HSE06 run on Rb2K2AgAuSb2 [No. 6] finished: ρ_calc = 4.520 g/cm³, mean nearest-neighbour distance = 3.168 Å, unit cell dimension a = 6.800 Å, b-axis length = 13.15 Å, c-axis length = 6.798 Å, lattice parameter β (conventional cell) = 105.5 degrees
r2SCAN run on Pd8AgAu [No. 10] finished: ρ_calc = 12.48 g/cm³, mean nearest-neighbour distance = 2.766 Å, unit cell dimension a = 4.824 Å, b-axis length = 2.789 Å, c-axis length = 11.54 Å, lattice parameter β (conventional cell) = 97.93 degrees
r2SCAN run on TiNi6Ga [No. 123] finished: ρ_calc = 8.707 g/cm³, mean nearest-neighbour distance = 2.500 Å, unit cell dimension a = 3.568 Å, c-axis length = 7.035 Å, Ti-site bond length averaged over the 12 nearest neighbours = 2.518 Å
r2SCAN run on WSiO4 [No. 25], ordered, space group Pmm2, 40% unlike pairs finished: ρ_calc = 7.789 g/cm³, mean nearest-neighbour distance = 1.830 Å, unit cell dimension a = 6.475 Å, b-axis length = 6.672 Å, c-axis length = 5.447 Å
r2SCAN+D3(BJ) run on As2S3 [Pnma] finished: ρ_calc = 3.754 g/cm³, mean nearest-neighbour distance = 2.279 Å, unit cell dimension a = 11.17 Å, b-axis length = 3.533 Å, c-axis length = 11.03 Å, mean first-shell distance at the S site = 2.376 Å [experimental value: As2S3 (phase not stated): density = 3.43 g/cm³ (printed as specific gravity)]
r2SCAN run on SnGe [No. 186] finished: ρ_calc = 5.526 g/cm³, mean nearest-neighbour distance = 2.649 Å, unit cell dimension a = 4.318 Å, c-axis length = 7.120 Å, minimum Sn–neighbor distance d_min = 2.649 Å
r2SCAN run on SrCdO2 [No. 123] finished: ρ_calc = 6.341 g/cm³, mean nearest-neighbour distance = 2.464 Å, unit cell dimension a = 3.511 Å, c-axis length = 4.929 Å, Sr-site bond length averaged over the 6 nearest neighbours = 2.477 Å
r2SCAN run on CoNi3 [No. 139] finished: ρ_calc = 9.220 g/cm³, mean nearest-neighbour distance = 2.450 Å, unit cell dimension a = 3.465 Å, c-axis length = 14.11 Å, Co-site bond length averaged over the 12 nearest neighbours = 2.465 Å
PBEsol run on Y3GeN [No. 221] finished: ρ_calc = 5.788 g/cm³, mean nearest-neighbour distance = 2.525 Å, unit cell dimension a = 4.663 Å, Y-site bond length averaged over the 2 nearest neighbours = 2.331 Å
PBEsol run on ErPdO2 [R-3m] finished: ρ_calc = 8.421 g/cm³, mean nearest-neighbour distance = 2.032 Å, unit cell dimension a = 3.412 Å, c-axis length = 17.93 Å, Pd-site bond length averaged over the 2 nearest neighbours = 1.970 Å
r2SCAN run on Mg2Co2CuO5 [Amm2] finished: ρ_calc = 5.071 g/cm³, mean nearest-neighbour distance = 1.898 Å, unit cell dimension a = 2.856 Å, b-axis length = 4.040 Å, c-axis length = 17.60 Å, Mg-site bond length averaged over the 8 nearest neighbours = 2.333 Å
r2SCAN+rVV10 run on GeSnO2Cl2 [P4mm] finished: ρ_calc = 4.983 g/cm³, mean nearest-neighbour distance = 2.383 Å, unit cell dimension a = 3.597 Å, c-axis length = 7.579 Å, mean first-shell distance at the Cl site = 3.218 Å
r2SCAN run on LaFeO3 [P4/mbm] finished: ρ_calc = 6.683 g/cm³, mean nearest-neighbour distance = 2.092 Å, unit cell dimension a = 5.513 Å, c-axis length = 3.970 Å, Fe-site bond length averaged over the 6 nearest neighbours = 1.991 Å [experimental value: LaFeO3 (orthorhombic perovskite, Pbnm setting, Pnma): density = 6.656 g/cm³ (X-ray density)]
r2SCAN run on Ga5AlSb4As2 [Cm] finished: ρ_calc = 5.221 g/cm³, mean nearest-neighbour distance = 2.542 Å, unit cell dimension a = 18.42 Å, b-axis length = 4.240 Å, c-axis length = 8.476 Å, lattice parameter β (conventional cell) = 103.3 degrees
PBEsol run on Ti4CoHg [P4/mmm] finished: ρ_calc = 7.944 g/cm³, mean nearest-neighbour distance = 2.698 Å, unit cell dimension a = 2.957 Å, c-axis length = 10.78 Å, Hg-site bond length averaged over the 12 nearest neighbours = 2.952 Å
rev-vdW-DF2 run on germanium phosphide (GeP) [No. 164] finished: ρ_calc = 4.241 g/cm³, mean nearest-neighbour distance = 2.383 Å, unit cell dimension a = 3.711 Å, c-axis length = 6.802 Å, Ge-site bond length averaged over the 4 nearest neighbours = 2.409 Å [experimental value: GeP (tetragonal high-pressure phase (distorted NaCl), quenched, I4mm): density = 4.9 g/cm³ (X-ray density)]
PBEsol run on AuAlO2 [No. 160] finished: ρ_calc = 8.499 g/cm³, mean nearest-neighbour distance = 1.890 Å, unit cell dimension a = 3.000 Å, c-axis length = 19.25 Å, Au-site bond length averaged over the 4 nearest neighbours = 2.397 Å
HSE06 run on RbNbP2O8 [No. 12] finished: ρ_calc = 3.120 g/cm³, mean nearest-neighbour distance = 1.681 Å, unit cell dimension a = 8.768 Å, b-axis length = 5.220 Å, c-axis length = 8.572 Å, lattice parameter β (conventional cell) = 92.28 degrees
r2SCAN run on Al5S6 [No. 12] finished: ρ_calc = 2.853 g/cm³, mean nearest-neighbour distance = 2.428 Å, unit cell dimension a = 6.169 Å, b-axis length = 10.64 Å, c-axis length = 6.161 Å, lattice parameter β (conventional cell) = 109.6 degrees
PBEsol run on BaLa2Cu [No. 166] finished: ρ_calc = 5.722 g/cm³, mean nearest-neighbour distance = 3.167 Å, unit cell dimension a = 3.927 Å, c-axis length = 31.21 Å, Cu-site bond length averaged over the 6 nearest neighbours = 2.913 Å
r2SCAN run on Ba3Ag3Cd2InGe6 [No. 22] finished: ρ_calc = 6.933 g/cm³, mean nearest-neighbour distance = 2.826 Å, unit cell dimension a = 6.568 Å, b-axis length = 11.21 Å, c-axis length = 19.66 Å, In-site bond length averaged over the 4 nearest neighbours = 2.788 Å
r2SCAN run on Ti2Co5NiAl4 [No. 139] finished: ρ_calc = 6.464 g/cm³, mean nearest-neighbour distance = 2.483 Å, unit cell dimension a = 4.116 Å, c-axis length = 16.89 Å, Ti-site bond length averaged over the 12 nearest neighbours = 2.623 Å
r2SCAN run on RuBi2 [No. 58] finished: ρ_calc = 11.94 g/cm³, mean nearest-neighbour distance = 2.730 Å, unit cell dimension a = 6.218 Å, b-axis length = 6.960 Å, c-axis length = 3.336 Å, minimum Ru–neighbor distance d_min = 2.730 Å
r2SCAN run on Mg5Y [No. 191] finished: ρ_calc = 2.340 g/cm³, mean nearest-neighbour distance = 3.050 Å, unit cell dimension a = 5.929 Å, c-axis length = 4.906 Å, minimum Mg–neighbor distance d_min = 2.964 Å